Simulation summary

[scalar-relativistic r2SCAN] isolated neutral V–Co atom pair, lowest state found, φ defined by V(r) = (Z_1Z_2e²/4πε_0r)φ(r) (remark: not checked against measurements; r2SCAN's free V atom has a configuration that isn't the lowest in CCSD(T); r2SCAN's free Co atom has a configuration that isn't the lowest in CCSD(T)): screening function at an interatomic distance of 0.8 Å = 0.0146, screening function at an interatomic distance of 0.9 Å = 0.00948, screening function at an interatomic distance of 1 Å = 0.00601, screening function at an interatomic distance of 1.1 Å = 0.00362, screening function at an interatomic distance of 1.2 Å = 0.00202, screening function at an interatomic distance of 1.3 Å = 0.000998
[scalar-relativistic r2SCAN] isolated neutral Ge–Hg atom pair, lowest state found, φ defined by V(r) = (Z_1Z_2e²/4πε_0r)φ(r) (remark: not checked against measurements): screening function at an interatomic distance of 2.4 Å = -4.09e-05
[scalar-relativistic r2SCAN] an isolated pair of neutral Sc and Pb atoms, lowest electronic state found, the interaction energy over the bare nuclei's repulsion (remark: not checked against measurements; lacks spin-orbit coupling, which matters here): screening function at an interatomic distance of 1 Å = 0.00772, screening function at an interatomic distance of 1.1 Å = 0.00570, screening function at an interatomic distance of 1.2 Å = 0.00423, screening function at an interatomic distance of 1.3 Å = 0.00312, screening function at an interatomic distance of 1.4 Å = 0.00229, screening function at an interatomic distance of 1.5 Å = 0.00166
[scalar-relativistic r2SCAN] isolated neutral N–P atom pair, lowest state found, φ defined by V(r) = (Z_1Z_2e²/4πε_0r)φ(r) (remark: not checked against measurements): screening function at an interatomic distance of 0.1 Å = 0.528, screening function at an interatomic distance of 0.125 Å = 0.464, screening function at an interatomic distance of 0.15 Å = 0.412, screening function at an interatomic distance of 0.2 Å = 0.333, screening function at an interatomic distance of 0.25 Å = 0.270, screening function at an interatomic distance of 0.3 Å = 0.217
[scalar-relativistic r2SCAN] an isolated pair of neutral B and Ti atoms, lowest electronic state found, the interaction energy over the bare nuclei's repulsion (remark: not checked against measurements): screening function at an interatomic distance of 0.35 Å = 0.160, screening function at an interatomic distance of 0.4 Å = 0.131, screening function at an interatomic distance of 0.45 Å = 0.109, screening function at an interatomic distance of 0.5 Å = 0.0924
[scalar-relativistic r2SCAN] isolated neutral He–Al atom pair, lowest state found, φ defined by V(r) = (Z_1Z_2e²/4πε_0r)φ(r) (remark: not checked against measurements): screening function at an interatomic distance of 0.6 Å = 0.106, screening function at an interatomic distance of 0.7 Å = 0.0763, screening function at an interatomic distance of 0.8 Å = 0.0541, screening function at an interatomic distance of 0.9 Å = 0.0382, screening function at an interatomic distance of 1 Å = 0.0271, screening function at an interatomic distance of 1.1 Å = 0.0195
[scalar-relativistic r2SCAN] system of two uncharged Mg atoms in free space, lowest state found, φ defined by V(r) = (Z_1Z_2e²/4πε_0r)φ(r) (remark: not checked against measurements): screening function at an interatomic distance of 0.35 Å = 0.164, screening function at an interatomic distance of 0.4 Å = 0.135, screening function at an interatomic distance of 0.45 Å = 0.113, screening function at an interatomic distance of 0.5 Å = 0.0975, screening function at an interatomic distance of 0.6 Å = 0.0772, screening function at an interatomic distance of 0.7 Å = 0.0549
[scalar-relativistic r2SCAN] isolated neutral Kr–Sr atom pair, lowest state found, φ defined by V(r) = (Z_1Z_2e²/4πε_0r)φ(r) (remark: not checked against measurements): screening function at an interatomic distance of 1.3 Å = 0.00456, screening function at an interatomic distance of 1.4 Å = 0.00353, screening function at an interatomic distance of 1.5 Å = 0.00271, screening function at an interatomic distance of 1.6 Å = 0.00208, screening function at an interatomic distance of 1.8 Å = 0.00122, screening function at an interatomic distance of 2 Å = 0.000703
[scalar-relativistic r2SCAN] isolated neutral Ne–Hf atom pair, lowest state found, φ defined by V(r) = (Z_1Z_2e²/4πε_0r)φ(r) (remark: not checked against measurements; lacks spin-orbit coupling, which matters here): screening function at an interatomic distance of 0.8 Å = 0.0147, screening function at an interatomic distance of 0.9 Å = 0.0102, screening function at an interatomic distance of 1 Å = 0.00726, screening function at an interatomic distance of 1.1 Å = 0.00517, screening function at an interatomic distance of 1.2 Å = 0.00364, screening function at an interatomic distance of 1.3 Å = 0.00254
[scalar-relativistic r2SCAN] isolated neutral Y–Cs atom pair, lowest state found, φ defined by V(r) = (Z_1Z_2e²/4πε_0r)φ(r) (remark: not checked against measurements): screening function at an interatomic distance of 0.35 Å = 0.0941, screening function at an interatomic distance of 0.4 Å = 0.0737, screening function at an interatomic distance of 0.45 Å = 0.0595, screening function at an interatomic distance of 0.5 Å = 0.0491, screening function at an interatomic distance of 0.6 Å = 0.0342, screening function at an interatomic distance of 0.7 Å = 0.0235
[scalar-relativistic r2SCAN] isolated neutral Co–Ag atom pair, lowest state found, φ defined by V(r) = (Z_1Z_2e²/4πε_0r)φ(r) (remark: not checked against measurements): screening function at an interatomic distance of 0.7 Å = 0.0221, screening function at an interatomic distance of 0.8 Å = 0.0148, screening function at an interatomic distance of 0.9 Å = 0.0103
[scalar-relativistic r2SCAN] isolated neutral Rb–La atom pair, lowest state found, φ defined by V(r) = (Z_1Z_2e²/4πε_0r)φ(r) (remark: not checked against measurements; r2SCAN's free La atom has a configuration that isn't the lowest in CCSD(T)): screening function at an interatomic distance of 1.8 Å = 0.000975, screening function at an interatomic distance of 2 Å = 0.000560, screening function at an interatomic distance of 2.2 Å = 0.000304, screening function at an interatomic distance of 2.4 Å = 0.000154, screening function at an interatomic distance of 2.6 Å = 6.94e-05, screening function at an interatomic distance of 2.8 Å = 1.91e-05
[scalar-relativistic r2SCAN] isolated neutral O–Cr atom pair, lowest state found, φ defined by V(r) = (Z_1Z_2e²/4πε_0r)φ(r) (remark: not checked against measurements): screening function at an interatomic distance of 0.9 Å = 0.0114, screening function at an interatomic distance of 1 Å = 0.00680, screening function at an interatomic distance of 1.1 Å = 0.00349, screening function at an interatomic distance of 1.2 Å = 0.00108, screening function at an interatomic distance of 1.3 Å = -0.000654, screening function at an interatomic distance of 1.4 Å = -0.00178
[scalar-relativistic r2SCAN] isolated neutral Sc–Re atom pair, lowest state found, φ defined by V(r) = (Z_1Z_2e²/4πε_0r)φ(r) (remark: not checked against measurements; lacks spin-orbit coupling, which matters here): screening function at an interatomic distance of 1 Å = 0.00573, screening function at an interatomic distance of 1.1 Å = 0.00380, screening function at an interatomic distance of 1.2 Å = 0.00247, screening function at an interatomic distance of 1.3 Å = 0.00154, screening function at an interatomic distance of 1.4 Å = 0.000902, screening function at an interatomic distance of 1.5 Å = 0.000484
[scalar-relativistic r2SCAN] isolated neutral Mn–Ba atom pair, lowest state found, φ defined by V(r) = (Z_1Z_2e²/4πε_0r)φ(r) (remark: not checked against measurements): screening function at an interatomic distance of 1.3 Å = 0.00253, screening function at an interatomic distance of 1.4 Å = 0.00173, screening function at an interatomic distance of 1.5 Å = 0.00117, screening function at an interatomic distance of 1.6 Å = 0.000791, screening function at an interatomic distance of 1.8 Å = 0.000331, screening function at an interatomic distance of 2 Å = 0.000115
[scalar-relativistic r2SCAN] an isolated pair of neutral Se and Pt atoms, lowest electronic state found, the interaction energy over the bare nuclei's repulsion (remark: not checked against measurements): screening function at an interatomic distance of 0.8 Å = 0.0116, screening function at an interatomic distance of 0.9 Å = 0.00803, screening function at an interatomic distance of 1 Å = 0.00553
[scalar-relativistic r2SCAN] isolated neutral Kr–Ru atom pair, lowest state found, φ defined by V(r) = (Z_1Z_2e²/4πε_0r)φ(r) (remark: not checked against measurements): screening function at an interatomic distance of 1.4 Å = 0.00203, screening function at an interatomic distance of 1.5 Å = 0.00144, screening function at an interatomic distance of 1.6 Å = 0.00102, screening function at an interatomic distance of 1.8 Å = 0.000489, screening function at an interatomic distance of 2 Å = 0.000237, screening function at an interatomic distance of 2.2 Å = 0.000133
[scalar-relativistic r2SCAN] isolated neutral Sc–Tl atom pair, lowest state found, φ defined by V(r) = (Z_1Z_2e²/4πε_0r)φ(r) (remark: not checked against measurements; lacks spin-orbit coupling, which matters here): screening function at an interatomic distance of 1.6 Å = 0.00115, screening function at an interatomic distance of 1.8 Å = 0.000588, screening function at an interatomic distance of 2 Å = 0.000261, screening function at an interatomic distance of 2.2 Å = 6.59e-05, screening function at an interatomic distance of 2.4 Å = -5.5e-05, screening function at an interatomic distance of 2.6 Å = -0.000121
[scalar-relativistic r2SCAN] isolated neutral O–F atom pair, lowest state found, φ defined by V(r) = (Z_1Z_2e²/4πε_0r)φ(r) (remark: not checked against measurements): screening function at an interatomic distance of 0.3 Å = 0.223, screening function at an interatomic distance of 0.35 Å = 0.180, screening function at an interatomic distance of 0.4 Å = 0.144, screening function at an interatomic distance of 0.45 Å = 0.115, screening function at an interatomic distance of 0.5 Å = 0.0901, screening function at an interatomic distance of 0.6 Å = 0.0547
[scalar-relativistic r2SCAN] isolated neutral Ca–V atom pair, lowest state found, φ defined by V(r) = (Z_1Z_2e²/4πε_0r)φ(r) (remark: not checked against measurements): screening function at an interatomic distance of 0.5 Å = 0.0693, screening function at an interatomic distance of 0.6 Å = 0.0486, screening function at an interatomic distance of 0.7 Å = 0.0324
[scalar-relativistic r2SCAN] isolated neutral Mo–W atom pair, lowest state found, φ defined by V(r) = (Z_1Z_2e²/4πε_0r)φ(r) (remark: not checked against measurements): screening function at an interatomic distance of 0.8 Å = 0.0110, screening function at an interatomic distance of 0.9 Å = 0.00731, screening function at an interatomic distance of 1 Å = 0.00480
[scalar-relativistic r2SCAN] an isolated pair of neutral Ca and Lu atoms, lowest electronic state found, the interaction energy over the bare nuclei's repulsion (remark: not checked against measurements): screening function at an interatomic distance of 0.7 Å = 0.0201, screening function at an interatomic distance of 0.8 Å = 0.0138, screening function at an interatomic distance of 0.9 Å = 0.00956, screening function at an interatomic distance of 1 Å = 0.00674, screening function at an interatomic distance of 1.1 Å = 0.00483, screening function at an interatomic distance of 1.2 Å = 0.00351
[scalar-relativistic r2SCAN] isolated neutral P–Sr atom pair, lowest state found, φ defined by V(r) = (Z_1Z_2e²/4πε_0r)φ(r) (remark: not checked against measurements): screening function at an interatomic distance of 0.5 Å = 0.0697, screening function at an interatomic distance of 0.6 Å = 0.0472, screening function at an interatomic distance of 0.7 Å = 0.0339, screening function at an interatomic distance of 0.8 Å = 0.0255, screening function at an interatomic distance of 0.9 Å = 0.0194, screening function at an interatomic distance of 1 Å = 0.0145
[scalar-relativistic r2SCAN] an isolated pair of neutral Si and Pt atoms, lowest electronic state found, the interaction energy over the bare nuclei's repulsion (remark: not checked against measurements; lacks spin-orbit coupling, which matters here): screening function at an interatomic distance of 0.9 Å = 0.0111, screening function at an interatomic distance of 1 Å = 0.00761, screening function at an interatomic distance of 1.1 Å = 0.00511, screening function at an interatomic distance of 1.2 Å = 0.00335, screening function at an interatomic distance of 1.3 Å = 0.00208, screening function at an interatomic distance of 1.4 Å = 0.00117